When orthorhombic PaFeC2 (space group Amm2) is calculated with r²SCAN, the largest atomic moment is 1.14 μB, the magnetisation is 0.00 T, the size of the spin polarisation at Fermi level is 0.0 % and the lead of parallel spins over the best other order is -34.7 meV per magnetic atom.